{"compound": "Al2Te5", "space_group": "No. 87", "system": "temperature: 300, bands: hse06, carriers: electrons, doping: 19", "method": "strained cells' levels (r2SCAN, without spin-orbit coupling)", "deformation potential constant E1 for electrons [eV]": 2.7}
{"compound": "ordered Ga0.5Al0.5Sb", "space_group": "No. 122", "system": "temperature: 300, bands: hse06, carriers: electrons, doping: 19", "method": "strained cells' levels (r2SCAN, without spin-orbit coupling)", "deformation potential constant E1 for electrons [eV]": 3.1}
{"compound": "HgZnSnTe4", "space_group": "No. 113", "system": "temperature: 600, bands: hse06, carriers: electrons, doping: 19", "method": "strained cells' levels (r2SCAN, without spin-orbit coupling)", "deformation potential constant E1 for electrons [eV]": 1.2}
{"compound": "InSe", "space_group": "Pnnm", "system": "temperature: 600, bands: hse06, carriers: electrons, doping: 19", "method": "strained cells' levels (r2SCAN, without spin-orbit coupling)", "deformation potential constant E1 for electrons [eV]": 2.6}